Simulation summary

Crystal & System & Functional & Remark & Solute binding energy relative to a substitutional site in bulk CoSi, negative if bound [eV] \\
\hline
Si-site Cu at the commensurate B20 CoSi(001)/TiN(111) heterointerface, Ti-terminated on the TiN side & substituting on the most open Si site, one solute atom per 1.15 nm², matched at 6:15 surface cells, rotated by 0°, TiN strained by 1.5% and -2.4% & r²SCAN & not checked against measurements; an idealized interface, with no sites tried inside the TiN; r2SCAN probably overstates its magnetism; the host has moments that may be an artifact; the interface was relaxed in a higher electronic state & -0.71 \\